Formula; Symmetry; Method; Remark; Result
orthorhombic calcium tin sulfide Ca2SnS3; Immm; r2SCAN; -; ω_max(Γ) of the simulation cell 250.1 cm⁻¹
monoclinic CdHgZn2Te2Se2; P2; HSE06; -; "ω_max(Γ) of the simulation cell 186.4 cm⁻¹; E_mix (ref. CdHgZn2Se4 and CdHgZn2Te4, both P-42m) 17.17 meV per atom"
CsKAuCl; R3m; r2SCAN; -; ω_max(Γ) of the simulation cell 128.9 cm⁻¹
rhombohedral cesium potassium niobium oxide CsKNb2O6; R3m; r2SCAN; -; ω_max(Γ) of the simulation cell 857.4 cm⁻¹
tetragonal cobalt rhodium silicide Co3RhSi8; P422; SevenNet-l3i5 (machine-learned potential); -; "ω_max(Γ) of the simulation cell 350.3 cm⁻¹; E_mix (ref. CoSi2 and RhSi2, both I4/mcm) 17.49 meV per atom"
SrCd2F6; P-31m; HSE06; -; ω_max(Γ) of the simulation cell 402.3 cm⁻¹
Au2H2SeS; Cm; r2SCAN+D3(BJ); doubtful: it relaxed to a cell whose proportions differ from the given one's by over 8%; "ω_max(Γ) of the simulation cell 2522 cm⁻¹; E_mix (ref. AuHS and AuHSe, both Aem2) 4.108 meV per atom"
triclinic Y4Se5S; P-1; r2SCAN; -; "ω_max(Γ) of the simulation cell 260.0 cm⁻¹; E_mix (ref. Y2Se3 and Y2S3, both C2/c) 10.09 meV per atom"